{"formula": "tetragonal GePt5Y", "sg": "P4/mmm, #123", "xc": "r2SCAN meta-GGA", "ε2^inter(3 eV)": 18, "ε2^inter(5 eV)": 9.8}
{"formula": "rhombohedral BaPdZn2", "sg": "R3m, #160", "xc": "r2SCAN meta-GGA", "barium electric field gradient (Vzz) [×10²¹ V/m²]": -12.7, "EFG asymmetry parameter η at the Ba site": 0.00, "modulus of the barium nuclear quadrupole coupling e²Qq/h [MHz]": 72.7, "max. NQR freq. (Ba) [MHz]": 36.4, "palladium electric field gradient (Vzz) [×10²¹ V/m²]": 11.2, "EFG asymmetry parameter η at the Pd site": 0.00}
{"formula": "Ag5InF8", "sg": "C2/m", "xc": "r2SCAN meta-GGA", "distance to the convex hull [meV atom⁻¹]": 42, "cohesive energy [eV/atom]": 3.30, "mass density [g/cc]": 6.11}
{"formula": "ScGaBr4", "sg": "C2/m", "xc": "r2SCAN+rVV10", "effective hole mass for density of states calculations [m_0]": 0.74, "NV (300 K) [cm^-3]": 1.6e+19, "VB1–VB2 splitting [eV]": 1.49}